First-principles data

formula, space group, theory, remark, heat of formation [eV atom⁻¹], experimental value
orthorhombic ordered Cd0.25Mg0.75S0.5Se0.5, Cmm2, PET-OMat-S (machine-learned potential), -, -1.15, -
trigonal Sn3SSe5, P3m1, optB88-vdW, -, -0.33, -
α-caesium perrhenate, I41/amd, PBEsol, -, -1.86, "CsReO4 (Pnma): formation enthalpy -1076 kJ/mol, or -1.859 eV/atom (298 K)"
orthorhombic Al4MoTi, Amm2, revTPSS, doubtful: it includes the strain energy of another functional's geometry, -0.30, -
monoclinic Hf3CN2, C2/m, AM05, -, -1.76, -
W3MoSi8, C2/m, PET-OMat-S (machine-learned potential), -, -0.37, -
orthorhombic NbBa2ScO6, Amm2, MACE-MPA-0 (machine-learned potential), -, -3.17, -
hexagonal NbFeS4, P-6m2, LDA, doubtful: it includes the strain energy of another functional's geometry, -0.86, -
CaMnSe2, I41/amd, PBE, -, -1.16, -
hexagonal SnSTe, P-6m2, PBE, doubtful: it includes the strain energy of another functional's geometry, 0.03, -
Pb3Ge, C2/m, PBEsol, -, 0.10, -
CdNb2Se6, P42/mnm, PBEsol, doubtful: it includes the strain energy of another functional's geometry, -0.44, -